| Crystal | Space group | System | Method | Remark | Result | expt. |
|---|---|---|---|---|---|---|
| F6 In1 K2 Mo1 | No. 59 | - | r2SCAN+U+rVV10 | - | E$_{form}$ -2.7 eV atom⁻¹ | - |
| Ba1 O3 Se1 | No. 62 | - | r²SCAN | - | electronic contribution to the dielectric constant 3.19; ionic contribution to the dielectric constant 6.02; refractive index 1.79; refractive index anisotropy (Δn) 0.052; normal-incidence reflectance below the band gap 0.080; electronic polarizability volume 8.82 Å³ per formula unit | - |
| CdZnO2 | P21 | - | r²SCAN | - | calculated band gap of the nonpolar reference structure 0.51 eV | - |
| K1 N3 Si2 | No. 36 | calculated at 300 K | r²SCAN | - | intragrain lattice thermal conductivity along a for a grain size of 100 nm 18 W/(m·K); intragrain lattice thermal conductivity along b for a grain size of 100 nm 18 W/(m·K); single-grain lattice thermal conductivity κ$_l$ (c axis, 100 nm grain) 21 W/(m·K) | - |
| S3 Sb2 | No. 14 | n-type carriers | HSE06 with spin–orbit coupling | - | absolute Seebeck coefficient S(T = 600 K) at doping level N = 1e+18 cm⁻³ -591 μV K⁻¹; absolute Seebeck coefficient S(T = 600 K) at doping level N = 1e+19 cm⁻³ -395 μV K⁻¹; absolute Seebeck coefficient S(T = 600 K) at doping level N = 1e+20 cm⁻³ -213 μV K⁻¹; absolute Seebeck coefficient S(T = 600 K) at doping level N = 1e+21 cm⁻³ -97 μV K⁻¹ | - |
| orthorhombic BaF$_2$ | No. 62 | calculated at 300 K | r²SCAN | - | lattice component of thermal conductivity (κ$_l$) 1.6 W/(m·K); k$_L$ (no isotope scattering) 1.6 W/(m·K); phonon thermal conductivity κ$_{ph}$ in grains of size 100 nm 1.3 W/(m·K); phononic thermal diffusivity 0.72 mm²/s; isochoric volumetric heat capacity 2.16 MJ/(m³ K); anharmonic phonon linewidth as a percentage of phonon frequency (weighted by heat capacity) 5.3 | BaF2 (Fm-3m): thermal conductivity = 12 W/(m K) |
| gamma-MnS | - | - | r2SCAN and HSE06 | - | longitudinal piezoelectric e constant maximised over direction 0.27 C m⁻²; longitudinal d$_{max}$ 6.0 pC/N; largest piezoelectric shear constant d 8.8 pC/N; abs(d$_h$) 1.0 pC/N; longitudinal g$_{max}$ 82.4 mV m/N; square of the maximum thickness-mode electromechanical coupling factor 1.1 % | - |
| Cd2 O1 Se1 | No. 122 | - | r2SCAN with spin–orbit coupling | The undoped crystal's own electrons and holes change the coefficient by 10 μV/K or more up to 10¹⁸ per cm³ at 300 K, up to 10¹⁹ at 600 K and up to 10²⁰ at 900 K, and the second set's often at heavier doping and lower temperature too. Those values, of which some even have their sign reversed, hang on the gap, and on giving electrons and holes the same relaxation time. r2SCAN usually makes a gap too narrow. HSE06 gives these bands a gap of 0.81 eV | undoped electrical conductivity over relaxation time along the a axis at 300 K 0.0082 ×10¹⁸ per Ω m s; undoped electrical conductivity over relaxation time along the a axis at 600 K 0.33 ×10¹⁸ per Ω m s; undoped electrical conductivity over relaxation time along the a axis at 900 K 1.3 ×10¹⁸ per Ω m s; undoped conductivity σ along lattice vector c divided by scattering time τ at 300 K 0.014 ×10¹⁸ per Ω m s; undoped conductivity σ along lattice vector c divided by scattering time τ at 600 K 0.48 ×10¹⁸ per Ω m s; undoped conductivity σ along lattice vector c divided by scattering time τ at 900 K 1.8 ×10¹⁸ per Ω m s | - |
| YH2Br | P-3m1 | at 300 K | r2SCAN+rVV10 | - | intragrain lattice thermal conductivity along a for a grain size of 100 nm 8.9 W/(m·K); intragrain lattice thermal conductivity along b for a grain size of 100 nm 8.9 W/(m·K); single-grain lattice thermal conductivity κ$_l$ (c axis, 100 nm grain) 0.71 W/(m·K) | - |
| As6 Sn2 Sr5 | No. 55 | - | r2SCAN+rVV10 | - | heat capacity per unit mass at constant volume and 298 K 0.278 J g⁻¹ K⁻¹ | - |
| Al1 Ga2 Te3 | No. 12 | - | r2SCAN+rVV10 and r2SCAN | - | centre of the most intense infrared absorption band 190 cm⁻¹; maximum IR mode intensity 286 km/mol; sum of infrared (IR) band intensities 773 km/mol; highest polar longitudinal optical phonon frequency 302 cm⁻¹ | - |
| Cl1 H2 Lu1 O2 | No. 11 | - | r2SCAN+rVV10 and r2SCAN | - | electron Fröhlich coupling constant 3.32; electron polaron binding energy 164 meV; electron polaron mass 2.1 mₑ; Fröhlich electron-phonon coupling parameter for holes 4.58; binding energy E$_{pol}$ of a hole polaron 231 meV; mean polar LO phonon energy 47 meV | - |
| H2 O2 Zn1 | No. 19 | calculated at 300 K | r²SCAN | - | size of cubic forces relative to harmonic forces in per cent for classical thermal motion 23; four-phonon share of heat-carrying phonon scattering in per cent 17; percentage of lattice thermal conductivity from wave-like tunnelling 3 | - |
| zircon-type EuCrO$_4$ | - | calculated at 600 K | r²SCAN | - | 50% thermal conductivity accumulation frequency 51 cm⁻¹; 90% thermal conductivity accumulation frequency 108 cm⁻¹ | - |
| Cs1 Mg1 O4 P1 | No. 62 | - | r²SCAN | has imaginary modes; without LO-TO splitting | ω$_{max}$(Γ) 1161 cm⁻¹ | - |
| Ba6 Pd1 Se5 | No. 12 | - | r2SCAN+rVV10 | - | root-mean-square displacement of Ba along one axis at 298 K 0.109 angstrom; root-mean-square displacement of Pd along one axis at 298 K 0.139 angstrom; root-mean-square displacement of Se along one axis at 298 K 0.110 angstrom | - |